Computed values

chlorinated α-Al2O3(0001), with 5.1 terminal Cl and 5.1 bridging OH per nm², reaction O-H* + ZrCl4 → O-ZrCl3* + HCl (first ligand exchange), 1.37 nm² cell
functional: r2SCAN+rVV10
remark: this method missed its lab check on barriers; includes a rearrangement after desorption
overall kinetic barrier (largest E_later − E_earlier over all pairs of states, counting desorption): 1.97 eV

AlN(0001), with OH on three in four of the top Al atoms and H2O on the rest, etch step *Al + *OH + HCl(g) → *Al-Cl + H2O(g) (HCl turning OH into H2O), 1.00 nm² cell
functional: rev-vdW-DF2//r2SCAN+rVV10
remark: not checked against measurements; a higher saddle may lie on the way; includes a rearrangement after desorption; other bonds change too; the polar slab has an unscreened field; the saddle covers only a later part of the step; the saddle may be that of another motion; the surface is metastable, as it has a lower form
overall barrier height (greatest energy of any state above any preceding one, desorption steps included): 0.54 eV

pristine amorphous HfO2 surface, etch step *Hf + *OH + HCl(g) → *Hf-Cl + H2O(g) (HCl turning OH into H2O; once the site has reacted with 1 HCl), surface area of 1.19 nm² per cell
functional: r2SCAN+rVV10
remark: not checked against measurements; a barrierless path may exist; a higher saddle may lie on the way; one patch of a glass that a learned potential made
overall barrier height with desorption, max(Ej − Ei) for state j after state i: 0.64 eV

hydroxylated β-Ga2O3(010), with 5.8 terminal OH and 5.8 bridging OH per nm², reaction O-H* + O-Sn(NMe2)3* → (O)2Sn(NMe2)2* + HNMe2 (later ligand exchange; following O-H* + Sn(NMe2)4 → O-Sn(NMe2)3* + HNMe2; the grafted Sn is bonded to one O and one OH of the surface), 1.37 nm² cell
functional: HSE06-D3(BJ)//r2SCAN+rVV10
remark: r2SCAN+rVV10 missed its lab check on barriers; a higher saddle may lie on the way; the path ends above the lowest product, and the step's own rise may be far lower
overall kinetic barrier for reaction and desorption (largest cumulative climb between any state and a later one): 1.52 eV

fluorinated (10-10)-oriented wurtzite ZnO, fluorine areal density 11.9×10¹⁴ cm⁻², ligand transfer F* + SiHCl3 → Cl* + SiHFCl2, which hands Cl to a top Zn atom (originally bonded to 4 F and 1 O), surface area of 1.34 nm² per cell
functional: HSE06-D3(BJ)//r2SCAN+rVV10
remark: r2SCAN+rVV10 missed its lab check on barriers; a higher saddle may lie on the way; a more strongly bound state lies off this path; includes a rearrangement after desorption; the saddle covers only a later part of the step; the surface is metastable, as it has a lower form
overall barrier height with desorption, max(Ej − Ei) for state j after state i: 0.57 eV

HfF4(100) slab, ligand transfer F* + AlCl3 → Cl* + AlFCl2, which hands Cl to a top Hf atom (originally bonded to 6 F), surface area of 1.52 nm² per cell
functional: RPBE//r2SCAN+rVV10
remark: r2SCAN+rVV10 missed its lab check on barriers; a more strongly bound state lies off this path
overall barrier height with desorption, max(Ej − Ei) for state j after state i: 0.53 eV

bulkward diffusion of O at tetragonal-phase MoSi2(110) (Mo/Si termination), O coverage 1.9 atoms/nm², from the most stable surface site to the most stable subsurface site up to 2.15 Å deep
functional: BEEF-vdW on rescaled rev-vdW-DF2 geometries
remark: not checked against measurements
overall ΔE‡ (no ZPE correction): 2.34 eV

outward diffusion of O at the stepped Rh(211) surface, the most weakly bound atom of an adsorbed layer of 9.9 O atoms/nm² (7 per cell), with the others left on the surface, from its most stable site up to 2.15 Å deep to that on the surface
functional: r2SCAN+rVV10 on rescaled rev-vdW-DF2 geometries
remark: not checked against measurements; the slab may have a lower magnetic state; metastable, as a structure with another adatom moved lies lower; the saddle leads to a state with another adatom moved
overall ΔE‡ (no ZPE correction): 0.01 eV

inward fluorine diffusion at TaSi2(10-12) (Si-terminated), 10 F adatoms per cell (9.8 per nm²), the least tightly bound one going from its lowest-energy adsorbed state to its lowest-energy absorbed state up to 2.15 Å deep, the rest staying on the surface
functional: RPBE on rescaled rev-vdW-DF2 geometries
remark: not checked against measurements; the layer reconstructs the surface, and other reconstructions may be lower; metastable, as a structure with a displaced host atom lies lower; a lower minimum on the outer side makes the barrier from there higher; the saddle leads to a state with another adatom moved
overall ΔE‡ (no ZPE correction): 3.22 eV

B diffusion into the Cu(100) surface, B coverage 1.7 atoms/nm², from the most stable surface site to the most stable subsurface site up to 2.15 Å deep
functional: r2SCAN+rVV10 on rescaled rev-vdW-DF2 geometries
remark: not checked against measurements
overall ΔE‡ (no ZPE correction): 0.65 eV

near-surface O out-diffusion in Ru(0001), 9 O adatoms per cell (15.7 nm⁻²), the most weakly bound one resurfacing from its preferred site at most 2.15 Å deep to its preferred surface site while the rest remain adsorbed
functional: rev-vdW-DF2
remark: not checked against measurements
overall ΔE‡ (no ZPE correction): 2.49 eV
zero-point energy correction to the barrier: -0.03 eV
ν0(300 °C): 8.6e+12 s⁻¹

bixbyite Y2O3(111) fluorinated to 9.3 F nm⁻², etch step *YF3 + *O + HF(g) + H2O(g) → *YF3-F + *O-H + H2O(g) (HF splitting its H-F bond over YF3 and O, with H2O as the proton's relay), simulation cell of 1.94 nm²
functional: rev-vdW-DF2//r2SCAN+rVV10
remark: not checked against measurements; a better way to the gas may need less; the surface has many forms, and lower ones may exist
overall barrier height (greatest energy of any state above any preceding one, desorption steps included): 1.28 eV